Calculated properties

A complex of Ga substituting for Al and an interstitial H atom in alpha-Al2O3 (in its lowest form at each charge) was studied in r2SCAN (remark: not checked against measurements), where its defect relaxation volume in charge state +1 at EF = E_VBM equals 6.0 Å^3, its ΔV_rel (q = +1, EF = EC) equals 13.9 Å^3, its dE_f/dε_∥ ((001) biaxial strain, tension positive, charge state +1, EF = E_VBM) equals -56 meV/%, its strain sensitivity of the defect formation energy under [100] uniaxial tensile stress, signed minimum over orientations (q = +1, Fermi level at VBM) equals -53 meV/% and its max ∂E_form/∂ε for [100] uniaxial stress, tension positive, maximum taken over orientations, charge state q = +1, εF = VBM equals 4 meV/%.
Within HSE06, a complex of Al substituting for Si and B substituting for Si in tetragonal HfSiO4 (#141) (in its lowest form at each charge) (remark: the pair may not be bound; not checked against measurements) is found to have a defect relaxation volume in charge state -2 at EF = E_VBM of -0.7 Å^3, a ΔV_rel (q = -2, EF = EC) of -8.5 Å^3, a dE_f/dε_∥ ((001) biaxial strain, tension positive, charge state -2, EF = E_VBM) of 42 meV/%, a strain sensitivity of the defect formation energy under [100] uniaxial tensile stress, signed minimum over orientations (q = -2, Fermi level at VBM) of 19 meV/% and a max ∂E_form/∂ε for [100] uniaxial stress, tension positive, maximum taken over orientations, charge state q = -2, εF = VBM of 21 meV/%.
Within RPBE, a substitutional Sb impurity in Ni (remark: this method missed its lab check) is found to have a relaxation volume of 8.9 Å^3, a slope of the defect formation energy versus biaxial strain in the (111) plane (tensile positive) of -141 meV/% and a ∂E_form/∂ε for [100] uniaxial loading with free lateral relaxation, tensile strain positive of -28 meV/%.
Within DD-r²SCAN, a complex of Al substituting for Si and P substituting for Si in sinoite (Si2N2O) (in its lowest form at each charge) (remark: not checked against measurements) is found to have a defect relaxation volume in charge state +1 at EF = E_VBM of -0.7 Å^3 and a ΔV_rel (q = +1, EF = EC) of 9.4 Å^3.
A complex of As substituting for Si and Zr substituting for Si in α-quartz SiO2 (#154) (in its lowest form at each charge) was studied in HSE06 (remark: not checked against measurements), where its defect relaxation volume in charge state +1 at EF = E_VBM equals 16.4 Å^3, its ΔV_rel (q = +1, EF = EC) equals 33.2 Å^3, its dE_f/dε_∥ ((001) biaxial strain, tension positive, charge state +1, EF = E_VBM) equals -55 meV/%, its strain sensitivity of the defect formation energy under [100] uniaxial tensile stress, signed minimum over orientations (q = +1, Fermi level at VBM) equals -60 meV/% and its max ∂E_form/∂ε for [100] uniaxial stress, tension positive, maximum taken over orientations, charge state q = +1, εF = VBM equals 37 meV/%.
Within r2SCAN, a complex of Sr substituting for Hf and Ta substituting for Hf in HfZrO4 (#7) (an ordered alloy, in its lowest form at each charge) (remark: not checked against measurements) is found to have a defect relaxation volume in charge state -1 at EF = E_VBM of 11.0 Å^3, a ΔV_rel (q = -1, EF = EC) of 8.9 Å^3, a dE_f/dε_∥ ((001) biaxial strain, tension positive, charge state -1, EF = E_VBM) of -187 meV/% and a strain coefficient of the formation energy for uniaxial stress along [100], tension positive, charge state q = -1, EF = VBM of -35 meV/%.
Within r2SCAN, a complex of a substitutional In impurity and a substitutional Pt impurity in Si (in its lowest form at each charge) is found to have a defect relaxation volume for q = 0 of 10.3 Å^3, a lowest (most negative or least positive) strain derivative of the formation energy among defect orientations, (001) biaxial tension, q = 0 of -118 meV/%, a max. slope of formation energy vs. (001) biaxial tensile strain across orientational variants of the defect, charge 0 of -59 meV/%, a strain sensitivity of the defect formation energy under [110] uniaxial tensile stress, signed minimum over orientations (q = 0) of -108 meV/% and a dE_f/dε for uniaxial stress ∥ [110] (ε > 0 in tension, q = 0, max. over orientations) of -2 meV/%.
A complex of In substituting for Hf and an interstitial Cu atom in monoclinic HfO2 (#14) (in its lowest form at each charge) was studied in r2SCAN (remark: not checked against measurements), where its defect relaxation volume for q = 0 equals 8.4 Å^3, its dE_f/dε for biaxial strain in the (001) plane, tension positive, q = 0 equals -150 meV/% and its dE_f/dε (uniaxial stress ∥ [100], tensile ε > 0, q = 0) equals -58 meV/%.
Within DD-r²SCAN, O on C's site next to S on C's site in 4H-SiC (P63mc) (in its lowest form at each charge) (remark: not checked against measurements) is found to have a defect relaxation volume in charge state +1 at EF = E_VBM of 11.5 Å^3, a ΔV_rel (q = +1, EF = EC) of 12.0 Å^3, a dE_f/dε_∥ ((001) biaxial strain, tension positive, charge state +1, EF = E_VBM) of -358 meV/%, a strain sensitivity of the defect formation energy under [100] uniaxial tensile stress, signed minimum over orientations (q = +1, Fermi level at VBM) of -257 meV/% and a max ∂E_form/∂ε for [100] uniaxial stress, tension positive, maximum taken over orientations, charge state q = +1, εF = VBM of -55 meV/%.
Interstitial In in zinc-blende GaP (F-43m) (in the lowest form on its migration path) was studied in r2SCAN (remark: a rival form or path lies close; not checked against measurements), where its defect relaxation volume in charge state +1 at EF = E_VBM equals 31.1 Å^3 and its ΔV_rel (q = +1, EF = EC) equals 28.0 Å^3.
Mg on In's site next to Si on In's site in zinc-blende InP (F-43m) (in its lowest form at each charge) was studied in r2SCAN, where its defect relaxation volume for q = 0 equals -19.9 Å^3, its lowest (most negative or least positive) strain derivative of the formation energy among defect orientations, (001) biaxial tension, q = 0 equals 68 meV/%, its max. slope of formation energy vs. (001) biaxial tensile strain across orientational variants of the defect, charge 0 equals 81 meV/%, its strain sensitivity of the defect formation energy under [110] uniaxial tensile stress, signed minimum over orientations (q = 0) equals 31 meV/% and its dE_f/dε for uniaxial stress ∥ [110] (ε > 0 in tension, q = 0, max. over orientations) equals 40 meV/%.
Within DD-r²SCAN, Al on Ge's site next to a vacancy of Ge in diamond-cubic Ge (Fd-3m) (in its lowest form at each charge) is found to have a defect relaxation volume in charge state -2 at EF = E_VBM of -26.5 Å^3, a ΔV_rel (q = -2, EF = EC) of -41.9 Å^3, a lower bound over defect orientations of the formation energy change per unit tensile biaxial strain in the (001) plane, charge -2, Fermi level at VBM of 134 meV/%, a max. slope of formation energy vs. (001) biaxial tensile strain across orientational variants of the defect, q = -2, EF = VBM of 171 meV/%, a strain sensitivity of the defect formation energy under [110] uniaxial tensile stress, signed minimum over orientations (q = -2, Fermi level at VBM) of -19 meV/% and a max ∂E_form/∂ε for [110] uniaxial stress, tension positive, maximum taken over orientations, charge state q = -2, εF = VBM of 151 meV/%.
A complex of Te substituting for As and an interstitial H atom in GaAs (in its lowest form at each charge) was studied in DD-r²SCAN, where its defect relaxation volume for q = 0 equals 15.6 Å^3, its dE_f/dε for biaxial strain in the (001) plane, tension positive, q = 0 equals -83 meV/%, its strain sensitivity of the defect formation energy under [110] uniaxial tensile stress, signed minimum over orientations (q = 0) equals -43 meV/% and its dE_f/dε for uniaxial stress ∥ [110] (ε > 0 in tension, q = 0, max. over orientations) equals -39 meV/%.
Within r2SCAN, a complex of Hf substituting for Si and antisite Si on the N sublattice in beta-Si3N4 (#176) (in its lowest form at each charge) (remark: not checked against measurements) is found to have a defect relaxation volume in charge state -2 at EF = E_VBM of 14.8 Å^3 and a ΔV_rel (q = -2, EF = EC) of 10.2 Å^3.
Within r2SCAN, a complex of Mg substituting for Al and Mg substituting for Al in AlN (in its lowest form at each charge) (remark: not checked against measurements) is found to have a defect relaxation volume for q = 0 of 9.6 Å^3, a dE_f/dε for biaxial strain in the (001) plane, tension positive, q = 0 of -313 meV/%, a strain sensitivity of the defect formation energy under [100] uniaxial tensile stress, signed minimum over orientations (q = 0) of -130 meV/% and a dE_f/dε for uniaxial stress ∥ [100] (ε > 0 in tension, q = 0, max. over orientations) of -102 meV/%.
Within DD-r²SCAN, a complex of Ca substituting for Ga and Sn substituting for Ga in GaN (in its lowest form at each charge) (remark: not checked against measurements) is found to have a defect relaxation volume in charge state +1 at EF = E_VBM of 17.5 Å^3, a ΔV_rel (q = +1, EF = EC) of 23.5 Å^3, a dE_f/dε_∥ ((001) biaxial strain, tension positive, charge state +1, EF = E_VBM) of -430 meV/%, a strain sensitivity of the defect formation energy under [100] uniaxial tensile stress, signed minimum over orientations (q = +1, Fermi level at VBM) of -148 meV/% and a max ∂E_form/∂ε for [100] uniaxial stress, tension positive, maximum taken over orientations, charge state q = +1, εF = VBM of -143 meV/%.
Within r2SCAN, a complex of Si substituting for In and Zn substituting for Ga in CuAu-I ordered InGaAs2 (an ordered alloy, in its lowest form at each charge) (remark: not checked against measurements) is found to have a defect relaxation volume for q = 0 of -16.1 Å^3, a dE_f/dε for biaxial strain in the (001) plane, tension positive, q = 0 of 44 meV/% and a strain coefficient of the formation energy under uniaxial tensile stress along [100] of the tetragonal cell, charge 0 of 22 meV/%.
A complex of In substituting for Sn and N substituting for O in rutile SnO2 (#136) (in its lowest form at each charge) was studied in DD-r²SCAN (remark: the pair may not be bound; not checked against measurements), where its defect relaxation volume in charge state -1 at EF = E_VBM equals 7.7 Å^3 and its ΔV_rel (q = -1, EF = EC) equals -0.9 Å^3.
Within DD-r²SCAN, a complex of N substituting for O and Y substituting for Zr in monoclinic ZrO2 (#14) (in its lowest form at each charge) (remark: not checked against measurements) is found to have a defect relaxation volume in charge state +1 at EF = E_VBM of 9.7 Å^3 and a ΔV_rel (q = +1, EF = EC) of 10.0 Å^3.
A complex of S substituting for O and a vacancy on the O sublattice in MgO (in the lowest form on its migration path) was studied in PBEsol (remark: a rival form or path lies close; not checked against measurements), where its defect relaxation volume for q = 0 equals 18.9 Å^3.
A complex of Cl substituting for O and a vacancy on the O sublattice in wurtzite BeO (#186) (in the lowest form on its migration path) was studied in r2SCAN (remark: a rival form or path lies close; not checked against measurements), where its defect relaxation volume in charge state +1 at EF = E_VBM equals 9.1 Å^3 and its ΔV_rel (q = +1, EF = EC) equals 17.0 Å^3.
A complex of a substitutional S impurity and a native C interstitial in cubic diamond (C) (in its lowest form at each charge) was studied in r2SCAN, where its defect relaxation volume in charge state +1 at EF = E_VBM equals 17.1 Å^3, its ΔV_rel (q = +1, EF = EC) equals 17.9 Å^3, its lower bound over defect orientations of the formation energy change per unit tensile biaxial strain in the (001) plane, charge +1, Fermi level at VBM equals -1100 meV/%, its max. slope of formation energy vs. (001) biaxial tensile strain across orientational variants of the defect, q = +1, EF = VBM equals -562 meV/%, its strain sensitivity of the defect formation energy under [110] uniaxial tensile stress, signed minimum over orientations (q = +1, Fermi level at VBM) equals -572 meV/% and its max ∂E_form/∂ε for [110] uniaxial stress, tension positive, maximum taken over orientations, charge state q = +1, εF = VBM equals -229 meV/%.
Cd on Ga's site in β-Ga2O3 (C2/m) (in its lowest form at each charge) was studied in r2SCAN (remark: not checked against measurements), where its defect relaxation volume in charge state +1 at EF = E_VBM equals 8.2 Å^3 and its ΔV_rel (q = +1, EF = EC) equals 15.4 Å^3.
F trapped at a vacancy of Si in IrSi (Pnma) (F next to 4 Ir) was studied in r2SCAN (remark: rough, from a coarse k-mesh), where its relaxation volume equals 0.4 Å^3.
Within DD-r²SCAN, a complex of Si substituting for Y and Zr substituting for Y in cubic Y2O3 (#206) (in its lowest form at each charge) (remark: the pair may not be bound; not checked against measurements) is found to have a defect relaxation volume in charge state +2 at EF = E_VBM of -19.1 Å^3, a ΔV_rel (q = +2, EF = EC) of -9.7 Å^3, a lower bound over defect orientations of the formation energy change per unit tensile biaxial strain in the (001) plane, charge +2, Fermi level at VBM of 138 meV/%, a max. slope of formation energy vs. (001) biaxial tensile strain across orientational variants of the defect, q = +2, EF = VBM of 211 meV/%, a strain sensitivity of the defect formation energy under [110] uniaxial tensile stress, signed minimum over orientations (q = +2, Fermi level at VBM) of 24 meV/% and a max ∂E_form/∂ε for [110] uniaxial stress, tension positive, maximum taken over orientations, charge state q = +2, εF = VBM of 100 meV/%.
Within r2SCAN, an interstitial Si atom in cubic BN (#216) (in the lowest form on its migration path) (remark: not checked against measurements) is found to have a defect relaxation volume for q = 0 of 18.1 Å^3.
Within HSE06, a complex of Y substituting for Zr and Y substituting for Zr in zircon (ZrSiO4) (in its lowest form at each charge) (remark: the pair may not be bound; not checked against measurements) is found to have a defect relaxation volume in charge state -2 at EF = E_VBM of 17.9 Å^3, a ΔV_rel (q = -2, EF = EC) of 9.1 Å^3, a dE_f/dε_∥ ((001) biaxial strain, tension positive, charge state -2, EF = E_VBM) of -310 meV/% and a strain coefficient of the formation energy for uniaxial stress along [100], tension positive, charge state q = -2, EF = VBM of -148 meV/%.
Within HSE06, an interstitial N atom in cubic CaF2 (#225) (in the lowest form on its migration path) (remark: a rival form or path lies close; not checked against measurements) is found to have a defect relaxation volume in charge state -1 at EF = E_VBM of 14.2 Å^3 and a ΔV_rel (q = -1, EF = EC) of 2.0 Å^3.